{"compound": "Zr3NbC4", "space_group": "R-3m", "system": "dilute Hg solute", "method": "DFT-PBEsol", "solution energy of Hg relative to its pure element [eV]": 4.40, "ΔH_sol(Hg) at saturation [eV]": 4.40, "Hg impurity relaxation volume Ω_rel [Å3]": 18.6}
{"compound": "Hf4BN3", "space_group": "Pm-3m", "system": "dilute Hg solute", "method": "DFT-r2SCAN", "solution energy of Hg relative to its pure element [eV]": 5.32, "ΔH_sol(Hg) at saturation [eV]": 5.42, "Hg impurity relaxation volume Ω_rel [Å3]": 21.5}